Simulation summary

According to rev-vdW-DF2, the bond scission of adsorbed OSiO that gives SiO* and O* on ruthenium (0001) has a Si-O distance in the transition state (breaking bond) of 2.12 Å, a magnitude of the transition state's imaginary frequency (rigid slab) of 173 cm-1, a net Bader charge on the adsorbate in the transition state of -0.63 e and a zero-point correction to the forward barrier of -0.04 eV.

According to rev-vdW-DF2, surface decomposition of OSiO* to SiO* + O* on the Al termination of RuAl(100) has a Si-O distance in the transition state (breaking bond) of 3.31 Å, a magnitude of the transition state's imaginary frequency (rigid slab) of 90 cm-1, a net Bader charge on the adsorbate in the transition state of -2.51 e and a zero-point correction to the forward barrier of -0.03 eV.

At the rev-vdW-DF2 level, Si(CH$_3$)$_2$(OH)(a) → Si(CH$_3$)$_2$(a) + OH(a) on the tungsten (110) surface shows a Si-O distance in the transition state (breaking bond) of 2.54 Å, a magnitude of the transition state's imaginary frequency (rigid slab) of 152 cm-1, a net Bader charge on the adsorbate in the transition state of -0.61 e and a zero-point correction to the forward barrier of -0.05 eV.